Calculated properties

1. Si(100)-(2×1), with one H on each dimer atom, etch step (*Si)2(*SiH)GeH + HCl(g) → (*Si)2GeHCl + *SiH2 (HCl breaking the Ge-Si dimer bond; Ge in place of the reacting Si atom), 1.18 nm² cell: r2SCAN+rVV10 (remark: not checked against measurements) adsorption energy before reaction (negative if bound) -0.15 eV, reaction energy (from the separated reactants to the product) -0.60 eV
2. gas-phase dissociation GeCl2(OMe) → GeCl(OMe) + Cl: r2SCAN-D4//ωB97X-D3(BJ) (remark: not checked against measurements) bond dissociation energy at 0 K 2.05 eV
3. clean (0001) facet of α-phase Al2O3, ordered monolayer of the alcohol C8H18O (R-OH → RO* + H*, R = octyl, H* on a surface anion), grafting density 5.11 molecules/nm², 1 per simulation cell: rev-vdW-DF2 (remark: not checked against measurements) reaction energy per molecule (from the uncoated surface and the gas, negative if favourable) -2.25 eV, reaction energy per area (from the uncoated surface and the gas, negative if favourable) -11.5 eV/nm²
4. Ca2Ni12As7 in P-6, r2SCAN-optimized geometry: r2SCAN+SOC + Boltzmann transport with a constant mean free path (remark: the same calculation in r2SCAN missed its lab check; the mean Hall coefficient's sign depends on the scattering that is assumed; so anisotropic that a polycrystal's value can lie far from the mean) ordinary weak-field Hall coefficient at 295 K (negative if electron-like) (field along a) 0.105 ×10⁻¹⁰ m³/C, ordinary weak-field Hall coefficient at 295 K (negative if electron-like) (field along c) -1.74 ×10⁻¹⁰ m³/C, ordinary weak-field Hall coefficient at 295 K (negative if electron-like) (averaged over directions) -0.511 ×10⁻¹⁰ m³/C
5. non-polar orthorhombic (Pbcn) Hf0.5Zr0.5O2 with Co on 3.12% of the cation sites and compensating vacancies on 1.56% of the O sites, stress-free, one quasi-random Zr16Hf15CoO63 cell: DFT-PBEsol (remark: not checked against measurements) energy relative to the polar Pca21 phase 113.6 meV per formula unit
6. the gas-phase dissociative ionization e⁻ + Bi(vinyl)3 → Bi(vinyl)2 + C2H3⁺ + 2 e⁻: r2SCAN-D4//ωB97X-D3(BJ) (remark: not checked against measurements) thermochemical threshold energy at 0 K 10.88 eV
7. Pd2Si in P-62m, palladium–silicon divacancy: DFT-r2SCAN (remark: this method missed its lab check on diffusion in compounds; may depend on the cell's size; the crystal distorts easily, so it may depend on the cell) effective formation energy (stoichiometric crystal at 300 °C) 2.23 eV
8. Pca2_1 HfO2 (100) slab in vacuum (4 cation layers), polar axis along c, clean surfaces: r2SCAN+rVV10 (remark: not checked against measurements; the k-mesh can miss a band edge) electron affinity (from the bulk band edge, mean of both faces) 2.95 eV
9. clean Ru(0001) surface, reaction RuCpEt(CO)2 → Ru(C5H5)Et(CO)* + CO* (RuCpEt(CO)2 = dicarbonyl(cyclopentadienyl)(ethyl)ruthenium) at a full inhibitor layer of acetic acid (bound by AcOH → C2H3O2* + ½ H2; 7.6 per nm²), A = 1.57 nm², P = 10 Pa: transition-state theory on r2SCAN+rVV10 (remark: not checked against measurements; a surface atom is drawn up, over an unknown barrier; from a constrained structure, not a true saddle; the top may be a constrained point on the way into the layer; with estimated vibrations) log10 of the prefactor of the reaction from the adsorbed state in s⁻¹ (250 °C) 11.0, log10 of the rate constant of the reaction from the adsorbed state in s⁻¹ (250 °C) -38.7
10. Ba-doped tetragonal (P42/nmc) HfO2 with Ba on 6.25% of cation sites and compensating vacancies on 3.12% of O sites, cell and ions relaxed to zero stress, single Hf30Ba2O62 SQS cell: DFT (LDA) (remark: not checked against measurements; the tetragonal cell is distorted, and is tetragonal only on average) calculated band gap (counting any defect levels) 4.15 eV
11. a single Ir adatom at a B step (with a triangular microfacet), with Si in every second site of its edge, of Ir(111): DFT-PBEsol (remark: the adatom is metastable, as it's lower once it enters or rearranges the surface; the added element's arrangement is assumed) energy at the step's foot relative to the terrace -1.394 eV
12. RhSi(011) surface reaction SiI3OC(CH3)(CHC(CH3)(O)) → SiI2OC(CH3)(CHC(CH3)(O)) + I (all species adsorbed, Si termination, MnP prototype, axes b < a < c): RPBE//rev-vdW-DF2 (remark: not checked against measurements; a lower, chelated state may have been missed) reaction energy (each species adsorbed separately) -1.16 eV